{"compound": "CdSnO3", "space_group": "R-3c", "method": "r2SCAN meta-GGA", "median optical transition energy [eV]": 8.629}
{"compound": "CaMgY2", "space_group": "P4mm", "system": "Cd substituting for Ca, 1 in 8", "method": "SG4", "substitution energy [eV]": -0.3}
{"compound": "Nb3Se4", "space_group": "P63/m", "system": "Te substituting for Se (6-fold site), 1 in 24", "method": "SOGGA11", "remark": "doubtful: it includes the strain energy of another functional's geometry", "substitution energy [eV]": 1.0}
{"compound": "TaSiGe", "space_group": "No. 42", "method": "SCAN+rVV10", "electronic DOS in a window of about ±0.4 eV centered on the Fermi energy [states/eV per atom]": 0.269}
{"compound": "BaMnPtO6", "space_group": "No. 149", "method": "CHGNet 0.3.0 (machine-learned potential)", "minimum optical phonon frequency ω_min at the Γ point (imaginary modes negative) [cm^-1]": 63.23}
{"compound": "Ru5Pt", "space_group": "No. 189", "system": "neutral Ru on the Pt site, 36-atom cell", "method": "r2SCAN meta-GGA", "electronic DOS in a window of about ±0.4 eV centered on the Fermi energy [states/eV per atom]": 0.870}
{"compound": "HfMo2O8", "space_group": "No. 164", "method": "HSE06 hybrid DFT", "calculated minimum direct band gap [eV]": 4.808, "hole effective mass (harmonic mean over directions) [m_0]": 2.455}
{"compound": "MnFe2Ni4Ga", "space_group": "Amm2", "method": "PET-OMat-S (machine-learned potential)", "incompressibility [GPa]": 98}
{"compound": "Co", "system": "(0001) film, about 10 Å thick", "method": "r2SCAN meta-GGA", "electronic DOS in a window of about ±0.2 eV centered on the Fermi energy [states/eV per atom]": 0.798, "spin polarisation near the Fermi level [%]": -67.69, "maximum atom-resolved spin moment [μB]": 1.968}
{"compound": "Mo2InGaO8", "space_group": "No. 5", "method": "r2SCAN meta-GGA", "remark": "doubtful: the cell and its end members may not have kept one structure", "enthalpy of mixing ΔH_mix from the C2/c end members MoInO4 and MoGaO4 [meV per atom]": 26.77}
{"compound": "CaRh2B2", "space_group": "No. 70", "method": "HSE06 hybrid DFT", "remark": "doubtful: it includes the strain energy of another functional's geometry", "enthalpy of formation [eV atom⁻¹]": -0.7}
{"compound": "ZrTe2", "space_group": "No. 186", "system": "Sb-for-Te substitution (site 2 of 2), 1 in 16", "method": "r2SCAN+D3(BJ)", "unit-cell parameter a [Å]": 3.977, "c [Å]": 13.60, "doped-site bond distance d_avg, averaged over the 3 nearest neighbours [Å]": 2.890, "relative change in mean atomic volume [%]": -1.391}
{"compound": "Mg6AuBi2", "space_group": "P-62m", "system": "neutral Mg-on-Bi antisite, 27-atom cell, from the pure elements", "method": "PET-OMat-S (machine-learned potential)", "defect formation energy [eV]": 1.2}
{"compound": "CoPt3Cu3(11-20) slab", "space_group": "No. 160", "system": "5.3 Å film", "method": "r2SCAN meta-GGA", "electronic DOS in a window of about ±0.2 eV centered on the Fermi energy [states/eV per atom]": 0.888, "spin polarisation near the Fermi level [%]": -12.68, "maximum atom-resolved spin moment [μB]": 2.098}
{"compound": "ZrTaSi", "space_group": "No. 129", "method": "r2SCAN+SOC", "remark": "doubtful: it includes the strain energy of another functional's geometry", "enthalpy of formation [eV atom⁻¹]": -0.8}
{"compound": "CoPt2Pd(110) slab", "space_group": "No. 123", "system": "5.7 Å film", "method": "r2SCAN meta-GGA", "electronic DOS in a window of about ±0.2 eV centered on the Fermi energy [states/eV per atom]": 1.035, "spin polarisation near the Fermi level [%]": -34.44, "maximum atom-resolved spin moment [μB]": 2.341}
{"compound": "Y2NiSi3", "space_group": "No. 191", "system": "neutral Ni on the Si site, 24-atom cell", "method": "r2SCAN meta-GGA", "mean outward NN displacement Δr around the defect [Å]": -0.052, "maximum displacement of a host atom from its unrelaxed position [Å]": 0.079}
{"compound": "Y3ScO6", "space_group": "R-3", "system": "Mo substituting for Y, 1 in 12", "method": "r2SCAN+rVV10", "net spin magnetization integrated over the cell [μB]": 3, "maximum atom-resolved spin moment [μB]": 1.966}
{"compound": "CdZn5O6", "space_group": "No. 6", "system": "Mn-for-Zn substitution (site 4 of 5), 1 in 10", "method": "DFT (PBEsol)", "substitution energy [eV]": 0.4}
{"compound": "enargite-type Cu3SbS4", "system": "Al-for-Cu substitution (site 2 of 2), 1 in 12", "method": "HSE06 hybrid DFT", "remark": "doubtful: it includes the strain energy of another functional's geometry", "substitution energy [eV]": -1.1}
{"compound": "Hf3RhCo2Al3", "space_group": "No. 157", "system": "neutral Al vacancy, 27-atom cell", "method": "AM05", "electronic DOS in a window of about ±0.4 eV centered on the Fermi energy [states/eV per atom]": 0.654}
{"compound": "Sn3GeSe4", "space_group": "No. 31", "method": "DFT (PBEsol)", "calculated electronic gap between occupied and empty levels [eV]": 0.070, "calculated largest energy gap near the Fermi level [eV]": 0.404}
{"compound": "Mg2ZnCdS3Se", "space_group": "No. 123", "method": "HSE06 hybrid DFT", "average volume per atom [Å3/atom]": 19}
{"compound": "LaFeCoB2", "space_group": "No. 119", "system": "neutral Co on the B site, 25-atom cell", "method": "HSE06 hybrid DFT", "remark": "doubtful: the average over energy may be far from the value at the Fermi level itself, and can even change the other way", "electronic DOS in a window of about ±0.4 eV centered on the Fermi energy [states/eV per atom]": 0.365}